Calculated properties

hybrid DFT (HSE06) gives a •N≡Ga3 dangling bond with an added F, near the interface of SiO₂ on polar-face Al₀.₂₅Ga₀.₇₅N (1.1 Å into the Al0.25Ga0.75N from interface 2, the N face, (000-1), of Al0.25Ga0.75N against SiO2) (remark: one site in one model; the site was built around H, so may be tight; a lower structure may be missing; the passivant doesn't stay bonded at the defect; the defect moves or rebonds away from this site; not checked against measurements) a F binding energy, interstitial reference 4.8 Å into the Al₀.₂₅Ga₀.₇₅N (positive = bound), n-type limit with E_F at the Al₀.₂₅Ga₀.₇₅N CBM of -0.07 eV.